DFT results

Formula  System  Method  Remark  Result
Al(CH$_{3}$)$_{3}$F_ads → Al(CH$_{3}$)$_{3}$_ads + F_ads on aluminum-terminated RuAl(100)  -  optB88-vdW//rev-vdW-DF2  the same calculation in rev-vdW-DF2 missed its lab check  barrier height from the adsorbed reactant to the transition state 0.41 eV
amorphous WO$_{3}$ surface bearing 4.1 OH groups per square nanometer, a model of the native oxide on W metal  full inhibitor layer of ethanol (bound by EtOH + OH* → C2H5O* + H2O), inhibitor coverage 3.4 nm⁻² (molecules), 1.46 nm² cell  r2SCAN+rVV10  another form might fill its gaps; one patch of a glass that a learned potential made; this layer may not form  diameter of the largest gap after removing the most weakly bound molecule 6.2 Å; van der Waals surface coverage 0.58; diameter of the largest gap in the layer 5.7 Å; average height of each molecule's highest atom above the surface 2.0 Å
gaseous Nb(OEt)2⁺  cation of: diethoxoniobium  ωB97M-V//ωB97X-D3(BJ)  -  ground-state multiplicity 3
solute Zr atom at the [001] symmetric tilt CSL boundary Σ17(410) in fcc Cu  one Cu atom replaced by solute per 0.79 nm² of GB, 1.5 Å from the boundary plane  DFT-r2SCAN  this method missed its lab check  segregation energy relative to a substitutional site in bulk Cu (negative = favorable segregation) -0.40 eV
amorphous indium zinc oxide with an atomic In:Zn ratio of 1:2  O atom (bonded to 3 In; 1.83 Å from the defect) at interstitial H (charge +1; as a hydroxyl; nearest metals Zn at 2.5 Å, Zn at 2.5 Å, In at 2.7 Å, In at 2.9 Å and Zn at 3.1 Å)  DFT-r2SCAN  not checked against measurements; a learned potential made the glass; includes a lasting rearrangement of the glass; without the cell's charged background, about 0.2 eV higher per unit of positive charge; with the core hole its sign may differ  initial-state O 1s core-level binding energy shift relative to the O average in the defect-free film 0.35 eV; initial-state O 1s core-level binding energy shift relative to the same atom in the defect-free structure 0.18 eV
a 3-layer stack of InSe in AbbA CaaC AbbA stacking  sites lettered from the bottom, anions in capitals, in an applied vertical field D/ε0, positive upward, atoms held fixed, steps are vacuum above minus below, without the applied field's own drop  DFT (LDA)  not checked against measurements  potential step at an applied field of 2 V/nm 4382.9 mV
hydroxylated (0001) surface of wurtzite ZnO with 5.6 bridging OH groups per nm²  surface O atom (bonded to H and Zn, and to Ga of the adsorbate; donating an H bond to O; 0.4 Å above the adsorbate-free surface's top heavy atom) beside the adsorbed product of the step O-H* + GaMe3 → O-GaMe2* + CH4, areal coverage of 0.92 per square nanometer  r2SCAN+rVV10  the slab has an unscreened polarization field; the product may have lower forms  r(O-H) 0.97 Å; r(O-Zn) 1.99 Å; O(surface)-Ga(adsorbate) bond distance 1.98 Å; H···O distance of the donated hydrogen bond 2.19 Å
Si(001)-(2×1):H surface (termination intact outside the sites involved)  band of the Ge-Si stretch of SiH3 bonded to Ge (one mode per cell) at the reacting site after the step SiH4(g) → SiH3* + H* (at the two atoms of one dimer (bare Ge and bare Ge)), slab model with a cell area of 2.4 nm²  DFT-PBEsol  not checked against measurements; the product may have lower forms  I$_{IR}$ per cell (E ⊥ surface) 0.1 km/mol
reaction of [Co(H$_{2}$O)$_{6}$]³⁺ with C$_{6}$H$_{4}$N$_{3}$⁻ in water to give [Co(C$_{6}$H$_{4}$N$_{3}$)(H$_{2}$O)$_{5}$]²⁺ and H$_{2}$O  ligand, in any protonation state: benzotriazole  ωB97M-V/SMD//B3LYP-D4 with 12 explicit outer waters  this method missed its lab check; the method's mean absolute error on like measurements is 1.8 log units; a ligand is largely a radical, so the oxidation state is only formal; a species' energy may be somewhat high, as it was relaxed in another filling of its open shell  log stability constant (log₁₀ K) at 25 °C 4.6; standard free energy of reaction (ΔG°_r, 25 °C) -26.0 kJ mol⁻¹
cyclo[C(C(CH$_{3}$)$_{2}$)CHCHC(CH$_{2}$)CHCH](ads) on Ru(0001)  -  RPBE//rev-vdW-DF2  the same calculation in rev-vdW-DF2 missed its lab check  energy of adsorption (negative = exothermic) -1.54 eV; formation energy with CH$_{4}$(g) and H$_{2}$(g) as reference states 10.50 eV
bare Pnma-NiSi(010) (shortest cell edge along b)  C atom (in C2H5; bonded to 2 H and C, and to Si of the surface; one of 2 alike) of reacted GaEt3 (split into C2H5Ga (on Ni) and 2 × C2H5 (on Si)), areal coverage of 0.89 per square nanometer  PBEsol ΔSCF on r2SCAN+rVV10 geometries  its lab check passed, but had no case like this; the thin slab distorts; the surface is metastable, as it has a lower form; other products may be lower  C 1s XPS peak position on a Fermi-referenced binding-energy scale calibrated with one measured line 283.83 eV
Si$_{3}$N$_{4}$ on polar Al$_{0.25}$Ga$_{0.75}$N surfaces  Si atom (bonded to 4 N at 1.70 to 1.87 Å; 3.1 Å from the defect's centre; 2.2 Å into the amorphous Si3N4 from the interface at the metal face (0001) of Al0.25Ga0.75N) at an N dangling bond (backed by two Si) (charge +1; 3.5 Å into the amorphous Si3N4 from the interface at the metal face (0001) of Al0.25Ga0.75N) in a stack  DFT-HSE06  one small model of the interface  IAO-derived net atomic charge q(Si) in the ground state 1.48 e
4H-SiC  B$_{C}$ center, 4H polytype, quasi-cubic (k) C site, neutral, 1 unpaired electron, 1e20 defects/cm³, 300 K, relaxation-time approximation  r2SCAN + T-matrix and Boltzmann transport  this method missed its lab check; leaves out scattering by the defect's spin or reorientation; rough, as its electronic state depends on the k-points; the force constants are rough  frequency below which phonons carry 50% of the heat 3.3 THz; phonon mean free path ℓ at which the normalised accumulated κ is 50% 1000 nm
CsCl-type NiAl Σ3 (111)[1$\bar{1}$0] symmetric tilt boundary with Mn replacing Al  solute coverage 3.52 atoms/nm²  LDA + Landauer transport  the same calculation in r2SCAN missed its lab check on pure metals' clean boundaries; what a magnetic solute adds depends strongly on the functional; may not be converged  change in specific resistance relative to the clean grain boundary 0.33 fΩ m²; area-specific resistance 1.01 fΩ m²; mean electron reflection probability 52.2 %; G/A (Landauer) 0.5183 ×10¹⁵ S/m²
the reaction SiClN(CH3)2* → N(CH3)2* + SiCl* on Si-terminated CoSi2(111)  -  optB88-vdW//rev-vdW-DF2  not checked against measurements  reaction energy for separately adsorbed reactants and products 0.24 eV
SiH$_{2}$OC(CH$_{3}$)(CHC(CH$_{3}$)(O))* → SiHOC(CH$_{3}$)(CHC(CH$_{3}$)(O))* + H* on Ni(111)  -  harmonic transition-state theory on RPBE//rev-vdW-DF2  -  log10 of the forward rate constant in s⁻¹ at 200 °C 13.0; log10 of the forward rate constant in s⁻¹ at 300 °C 13.1; log10 of the forward rate constant in s⁻¹ at 400 °C 13.1; 300 °C reverse rate constant per site at unit coverages, log10(k/s⁻¹) 9.4